DFT results

copper(II) tantalate in Immm, no. 71
functional: r2SCAN+U
3d orbital population per Cu atom (occupied states): 9.2
occupied Cu 3d band centre relative to the VBM: -3.43 eV
5d orbital population per Ta atom (occupied states): 2.3
occupied Ta 5d band centre relative to the VBM: -3.85 eV
2p orbital population per O atom (occupied states): 4.9
occupied O 2p band centre relative to the VBM: -2.58 eV

C11H11N3S2 in P-1
functional: r2SCAN+rVV10
ΔH$_{f}$: 0.0 eV/atom

Pd$_{6}$BaSb$_{4}$ in P-6m2, no. 187
functional: r2SCAN
calculated E$_{g}$ (with SOC): 0.00 eV

Ta2Ru3 in I4/mmm
functional: r2SCAN
absorption cross section per unit volume of a small sphere in water from 400 to 700 nm: 7.4 μm²/μm³
absorption cross section per unit volume of a small sphere in water from 700 to 1350 nm: 3.3 μm²/μm³

SnRaS$_{2}$ in P2$_{1}$/c, no. 14
functional: r2SCAN+rVV10
V/N: 31 Å3/atom

InNpO$_{6}$H$_{2}$ in P-1, no. 2
functional: r2SCAN shifted to the HSE06 gap
static refractive index n(0): 2.01
electronic contribution to the dielectric constant: 4.04
n at 589 nm: 2.07
Δn(λ → ∞): 0.328
Δn at 589 nm: 0.359
constringence: 21

Zn$_{2}$Cu$_{4}$VTi in P4/mmm, no. 123
functional: r2SCAN
3d orbital population per Zn atom (occupied states): 10
E$_{F}$-referenced center of mass of the occupied Zn 3d partial DOS: -7.44 eV

SnSc$_{2}$MnO$_{6}$ in R3, no. 146
functional: r2SCAN+U
largest on-site spin moment (sphere-integrated): 4.18 μ_B

CuFe2O4 in P4122
functional: r2SCAN+U
magnetic moment on the copper atom: 0.63 μ_B

Pd$_{6}$RhTa in I4/mmm, no. 139
functional: r2SCAN
shortest Rh–Pd distance: 2.72 Å
shortest Ta–Pd distance: 2.72 Å
minimum Pd–Pd interatomic distance: 2.76 Å

Sn$_{8}$CoY$_{4}$ in Pmm2, no. 25
functional: r2SCAN
shear modulus: 38.9 GPa
Young's modulus of elasticity: 97.6 GPa
Poisson ratio (ν): 0.25
calculated density: 6.98 g cm⁻³
bulk modulus (K): 65.1 GPa
universal anisotropic index: 0.30

Pt$_{2}$PdPu in P4/mmm, no. 123
functional: r2SCAN
plasma frequency: 1.91 eV
root mean square (RMS) electron velocity on the Fermi surface: 2.19 ×10⁵ m/s
interconnect figure of merit ρλ: 40.5 ×10⁻¹⁶ Ω m²
lowest Drude plasma frequency: 1.82 eV
maximum plasma frequency: 1.96 eV
figure of merit ρλ along the optimal transport axis: 40.5 ×10⁻¹⁶ Ω m²

V2Ru3In in P4/mmm
functional: r2SCAN
remark: metallic, and in good metals electrons carry most of the heat
electronic contribution to the thermal conductivity at 300 K (Wiedemann–Franz law): 6.6 W/(m·K)
B/G: 2.30
P-wave velocity V$_{P}$: 5.77 km s⁻¹
shear-wave speed c$_{s}$: 3.03 km s⁻¹
average elastic wave velocity v$_{m}$: 3.39 km s⁻¹
characteristic Debye temperature Θ: 414 K
κ$_{ph}$,min: 1.1 W/(m·K)

PtRhYCa in P4mm, no. 99
functional: r2SCAN
average Bader volume per Ca atom: 13.0 Å³
average Bader volume per Y atom: 14.1 Å³
average Bader volume per Rh atom: 26.7 Å³
average Bader volume per Pt atom: 28.3 Å³

SnTe$_{2}$S$_{6}$ in C2/m, no. 12
functional: r2SCAN+rVV10
3p orbital population per S atom (occupied states): 4.5
occupied S 3p band centre relative to the VBM: -2.74 eV

NaCoCrF6 in P-31c
functional: r2SCAN+U
magnetic moment per atom: 0.7 Bohr magnetons per atom

AuPd$_{4}$La in F-43m, no. 216
functional: r2SCAN
density of states at the Fermi energy: 0.53 per eV per atom

InAu$_{3}$Cu$_{4}$ in Pmma, no. 51
functional: r2SCAN
Fermi-level density of states g(E$_{F}$) in the presence of SOC: 0.29 per eV per atom

VNbC in P3m1, no. 156
functional: r2SCAN
asymmetry parameter of the electric field gradient at C: 0.00

InLa in Cmcm, no. 63
functional: r2SCAN
reflectivity at 450 nm: 56 %
reflectivity at 550 nm: 58 %
reflectivity at 633 nm: 59 %
reflectivity at 650 nm: 59 %

Mg$_{2}$SiSe$_{4}$ in I-42m, no. 121
functional: HSE06
calculated electronic band gap: 3.8 eV

PtK$_{4}$O$_{4}$ in I4/m, no. 87
functional: r2SCAN
V/N: 18 Å3/atom

InIrRuSc in Pmmm, no. 47
functional: r2SCAN
density of states at the Fermi energy: 0.43 per eV per atom

La$_{4}$Sb$_{2}$Te in I-42d, no. 122
functional: r2SCAN+rVV10
Fermi-level density of states g(E$_{F}$) in the presence of SOC: 0.97 per eV per atom